DFT results

compound  case  functional  remark  result
Si(100)-(2×1), with one H on each dimer atom  etch step (*Si)2SiF2 + H2O(g) → (*Si)SiF2(OH) + *SiH (H2O breaking the Si-Si back bond; once the site has reacted with 1 HF), 1.18 nm² cell  transition-state theory on rev-vdW-DF2//r2SCAN+rVV10  r2SCAN+rVV10 missed its lab check on barriers  log10 of the rate per vacant site in s⁻¹ for barrier crossing from the gas phase, 1 Torr and 25 °C -15.3; log10 of the rate per vacant site in s⁻¹ for barrier crossing from the gas phase, 1 Torr and 250 °C -8.0; log10 of the rate per vacant site in s⁻¹ for barrier crossing from the gas phase, 1 Torr and 600 °C -4.0; base-10 logarithm of the forward rate constant in s⁻¹ at 25 °C, with the adsorbed state as the initial state -8.4
α-cristobalite SiO2(101) with 4.9 single silanols per nm²  etch step (*O)SiF3 + SF4(g) → *OSF3 + SiF4(g) (SF4 breaking the last Si-O back bond; once the site has reacted with 2 HF), 1.63 nm² cell  transition-state theory on rev-vdW-DF2//r2SCAN+rVV10  r2SCAN+rVV10 missed its lab check on barriers  base-10 logarithm of the reaction rate in s⁻¹ per unoccupied site, starting from the gaseous reactant at 1 Torr and 25 °C -10.3; base-10 logarithm of the reaction rate in s⁻¹ per unoccupied site, starting from the gaseous reactant at 1 Torr and 250 °C -6.5; base-10 logarithm of the reaction rate in s⁻¹ per unoccupied site, starting from the gaseous reactant at 1 Torr and 600 °C -4.3; log10 of the forward rate constant (s⁻¹) at 25 °C, starting from the adsorbed reactant -6.0; log10 of the forward rate constant (s⁻¹) at 250 °C, starting from the adsorbed reactant 0.8; log10 of the forward rate constant (s⁻¹) at 600 °C, starting from the adsorbed reactant 4.5
2×1-reconstructed clean Si(001)  reaction H2O(g) → OH* + H* (dissociative adsorption; OH goes to the Si atom and H to the Ge atom) at the two atoms of one dimer (bare Si and bare Ge), 2.36 nm² cell  transition-state theory on r2SCAN+rVV10  this method missed its lab check on barriers  log₁₀ of the rate of crossing the barrier from the gas, per free site, in s⁻¹, at p = 1 Torr and T = 600 °C 4.8; log₁₀ of the rate of crossing the barrier from the gas, per free site, in s⁻¹, at p = 1 Torr and T = 800 °C 4.4; log₁₀ of the rate of crossing the barrier from the gas, per free site, in s⁻¹, at p = 1 Torr and T = 1000 °C 4.1; base-10 logarithm of the rate constant (s⁻¹) at 400 °C, with the adsorbed state as the initial state 9.6; base-10 logarithm of the rate constant (s⁻¹) at 600 °C, with the adsorbed state as the initial state 10.3; base-10 logarithm of the rate constant (s⁻¹) at 800 °C, with the adsorbed state as the initial state 10.7
otherwise H-saturated 4H-SiC(000$\bar{1}$)  reaction SiH2Cl2(g) → SiHCl2* + H* (dissociative adsorption) at two neighbouring top atoms (bare C and bare C), 0.98 nm² cell  transition-state theory on rev-vdW-DF2//r2SCAN+rVV10  r2SCAN+rVV10 missed its lab check on barriers; a spin crossing wasn't calculated; its electronic state is in doubt  log₁₀ of the rate of crossing the barrier from the gas, per free site, in s⁻¹, at p = 1 Torr and T = 1100 °C 3.8; log₁₀ of the rate of crossing the barrier from the gas, per free site, in s⁻¹, at p = 1 Torr and T = 1350 °C 3.7; log₁₀ of the rate of crossing the barrier from the gas, per free site, in s⁻¹, at p = 1 Torr and T = 1600 °C 3.7
clean Ge(001)-(2×1) under −1.5% biaxial strain  reaction SiHCl3(g) → SiHCl2* + Cl* (dissociative adsorption; the two halves go to the two atoms of one dimer) at whichever two nearby dimer atoms give the lowest path (bare Ge and bare Ge), 2.48 nm² cell  transition-state theory on RPBE//r2SCAN+rVV10  r2SCAN+rVV10 missed its lab check on barriers  log₁₀ of the rate of crossing the barrier from the gas, per free site, in s⁻¹, at p = 1 Torr and T = 300 °C -6.0; log₁₀ of the rate of crossing the barrier from the gas, per free site, in s⁻¹, at p = 1 Torr and T = 400 °C -5.0; log₁₀ of the rate of crossing the barrier from the gas, per free site, in s⁻¹, at p = 1 Torr and T = 500 °C -4.2